First-principles data

At the RPBE level, Si substituting for Cu at the Σ5 (310)[001] symmetric tilt grain boundary in θ-CuAl2 (boundary loaded with 1.1 solute atoms per nm²) (remark: not checked against measurements; may include another fault beside the boundary; the solute's site lies off the boundary plane) shows a segregation energy from the same sort of site in bulk CuAl2 (negative if bound) at the most stable site of 0.01 eV.